At the GGA-PBEsol level, Mg3Al3Sb3SO2 (Cm) (remark: doubtful: the cell's symmetry or starting geometry may have kept it from a lower structure) shows a lowest optical phonon at the zone centre (negative if imaginary) of 48.98 cm⁻¹.